First-principles data

The band of the rock of CH3 bonded to N (mixed with the antisymmetric N-C stretch of CH3 bonded to N; the 2nd highest in wavenumber of 3 such; 3 modes per cell) at the reacting site after the step SiMe3(NMe2) → SiMe3* + NMe2* on clean monoclinic ZrO2(-111) surface (cell area 1.3 nm²) was studied in r²SCAN+rVV10 (remark: such values missed their lab check in r2SCAN+rVV10; the product may have lower forms), where its harmonic wavenumber of the band's lowest mode equals 1117 cm-1 and its harmonic wavenumber of the band's highest mode equals 1140 cm-1.

Within r²SCAN+rVV10, the band of the antisymmetric C-H stretch of CH3 bonded to Al (2 modes per cell) at the reacting site after the step AlMe3 → AlMe2* + Me* on pristine Ru(0001) (cell area 1.0 nm²) (remark: such values missed their lab check in r2SCAN+rVV10; the product may have lower forms) is found to have a harmonic wavenumber of the band's lowest mode of 3081 cm-1 and a harmonic wavenumber of the band's highest mode of 3091 cm-1.

The band of the rock of CH3 bonded to C (mixed with the C-C stretch of CH3 bonded to C; rock of CH3 bonded to N; the lower in wavenumber of 2 such; 3 modes per cell) at the reacting site after the step Si-H* + Hf(NEtMe)4 → Si-Hf(NEtMe)3* + HNEtMe on H/Si(100)-(2×1) at 1 ML coverage (one H on each dimerized Si) (cell area 1.2 nm²) was studied in r²SCAN+rVV10 (remark: the product may have lower forms), where its harmonic wavenumber of the band's lowest mode equals 1071 cm-1 and its harmonic wavenumber of the band's highest mode equals 1097 cm-1.

Within r²SCAN+rVV10, the band of the rock of CH3 bonded to N (mixed with the antisymmetric N-C stretch of CH3 bonded to N; the 3rd highest in wavenumber of 3 such; 2 modes per cell) at the reacting site after the step Zr-O-H* + Hf(NMe2)4 → Zr-O-Hf(NMe2)3* + HNMe2 (earlier: ZrCl4 binds at O-H and loses Cl as HCl, then H2O replaces the grafted group's Cl with OH, releasing HCl (three times)) on SiO2(101) (α-cristobalite, 4.9 single silanols/nm²) (cell area 1.6 nm²) (remark: such values missed their lab check in r2SCAN+rVV10; the product may have lower forms) is found to have a harmonic wavenumber of the band's lowest mode of 1069 cm-1 and a harmonic wavenumber of the band's highest mode of 1074 cm-1.

Within r²SCAN+rVV10, the band of the bend of OH bonded to three Al (the highest in wavenumber of 4 such; 3 modes per cell) at the reacting site after the step O-H* + HfCl4 → O-HfCl3* + HCl on hydroxylated (1-102) face of α-Al2O3 with 4.1 singly coordinated and 4.1 multiply coordinated OH groups per nm² (cell area 1.2 nm²) (remark: such values missed their lab check in r2SCAN+rVV10; the product may have lower forms) is found to have a harmonic wavenumber of the band's lowest mode of 1211 cm-1, a harmonic wavenumber of the band's highest mode of 1246 cm-1, a harmonic wavenumber (as seen by a field normal to the surface) of 1230 cm-1 and a harmonic wavenumber (as seen by a field parallel to the surface) of 1225 cm-1.

The band of the symmetric C-H stretch of CH3 bonded to Sn (3 modes per cell) at the reacting site before the step O-SnMe3* + H2O → O-SnMe2(OH)* + CH4 (earlier: SnMe4 binds at O-H and loses Me as CH4) on a-InGaZnO4 surface at a coverage of 6.9 OH/nm² (cell area 1.2 nm²) was studied in r²SCAN+rVV10 (remark: such values missed their lab check in r2SCAN+rVV10; one small patch, and a learned potential made the glass), where its harmonic wavenumber of the band's lowest mode equals 3018 cm-1, its harmonic wavenumber of the band's highest mode equals 3027 cm-1, its harmonic wavenumber (as seen by a field normal to the surface) equals 3020 cm-1 and its harmonic wavenumber (as seen by a field parallel to the surface) equals 3025 cm-1.

The band of the antisymmetric Si-N stretch of NH bonded to two Si (mixed with the bend of NH bonded to two Si; 9 modes per cell) on β-Si3N4(0001) with 6.0 Cl and 6.0 NH per nm² (cell area 1.5 nm²) was studied in r²SCAN+rVV10 (remark: such values missed their lab check in r2SCAN+rVV10), where its harmonic wavenumber of the band's lowest mode equals 962 cm-1 and its harmonic wavenumber of the band's highest mode equals 977 cm-1.

Within r²SCAN+rVV10, the band of the O-H stretch of OH bonded to two Hf (3 modes per cell) at the reacting site before the step O-H* + O-Hf(OH)3* → (O)2Hf(OH)2* + H2O (earlier: HfCl4 binds at O-H and loses Cl as HCl, then H2O replaces the grafted group's Cl with OH, releasing HCl (three times)) on hydroxylated monoclinic HfO2(-111), with 2.3 terminal OH and 2.3 bridging OH per nm² (1.3 nm² cell) (remark: such values missed their lab check in r2SCAN+rVV10) is found to have a harmonic wavenumber of the band's lowest mode of 3728 cm-1, a harmonic wavenumber of the band's highest mode of 3777 cm-1 and a harmonic wavenumber (as seen by a field normal to the surface) of 3777 cm-1.

The band of the C-H stretch of CH3 bonded to Si (2 modes per cell) at the reacting site after the step SiMe3Cl → SiMe3* + Cl* on clean TiN(100) slab (cell area 1.2 nm²) was studied in r²SCAN+rVV10 (remark: such values missed their lab check in r2SCAN+rVV10; the product may have lower forms), where its harmonic wavenumber of the band's lowest mode equals 3035 cm-1 and its harmonic wavenumber of the band's highest mode equals 3041 cm-1.

Within r²SCAN+rVV10, the band of the torsion of CH3 bonded to C (3 modes per cell) at the reacting site after the step SiH3(NiPr2) → SiH3* + NiPr2* on pristine Mo(110) (cell area 1.1 nm²) (remark: such values missed their lab check in r2SCAN+rVV10; the product may have lower forms) is found to have a harmonic wavenumber of the band's lowest mode of 317 cm-1 and a harmonic wavenumber of the band's highest mode of 329 cm-1.

The band of the rock of CH3 bonded to Si (mixed with the antisymmetric Si-C stretch of CH3 bonded to Si; the 3rd highest in wavenumber of 3 such; 2 modes per cell) at the reacting site after the step O-H* + SiMe3(NMe2) → O-SiMe3* + HNMe2 on dimerized Ge(100)-(2×1) slab with one Ge–OH and one Ge–H bond per dimer (all Ge–OH on the same side of the row) (cell area 1.3 nm²) was studied in r²SCAN+rVV10 (remark: the product may have lower forms), where its harmonic wavenumber of the band's lowest mode equals 668 cm-1 and its harmonic wavenumber of the band's highest mode equals 685 cm-1.

The band of the symmetric C-H stretch of CH3 bonded to Si (3 modes per cell) at the reacting site after the step O-H* + SiMe3(NMe2) → O-SiMe3* + HNMe2 on hydroxylated h-La2O3(0001) (10.0 OH nm⁻²) (cell area 1.2 nm²) was studied in r²SCAN+rVV10 (remark: such values missed their lab check in r2SCAN+rVV10; one of several forms of this termination; the product may have lower forms), where its harmonic wavenumber of the band's lowest mode equals 2989 cm-1 and its harmonic wavenumber of the band's highest mode equals 3002 cm-1.